{"compound": "VCoRuGa", "space_group": "F-43m", "system": "(110) surface", "method": "RPBE", "adsorption energy of H by RPBE [eV]": -0.59}
{"compound": "HfCu2CaO4", "space_group": "Pnnm", "method": "r²SCAN", "bulk modulus [GPa]": 129}
{"compound": "Ti8ZrO6", "space_group": "P2/m", "method": "r²SCAN", "shear modulus [GPa]": 116, "Young's modulus [GPa]": 288}
{"compound": "NbAsO4", "space_group": "P21/c", "method": "r²SCAN+rVV10", "volume [Å³/atom]": 13}
{"compound": "NiCoSi4", "space_group": "P4/mmm", "system": "dilute solid solution of arsenic", "method": "r²SCAN", "heat of solution of As [eV]": 0.75, "heat of solution of As at saturation [eV]": 0.92, "change of volume by one atom of As [Å³]": 3.8, "excess of the heat at saturation over that from the element [eV]": 0.17}
{"compound": "MoTa3S8", "space_group": "Cm", "method": "r²SCAN+rVV10", "largest atomic moment [μB]": 0.32, "magnetisation [T]": 0.00, "size of the spin polarisation at Fermi level [%]": 0.00, "lead of parallel spins over the best other order [meV per magnetic atom]": -33}
{"compound": "Hf4Sc2LiNaS12", "space_group": "C2/m", "method": "HSE06", "computed band gap [eV]": 2.2}
{"compound": "TiVO5H", "space_group": "Pnma", "method": "r²SCAN+U+rVV10", "computed least direct gap [eV]": 2.83}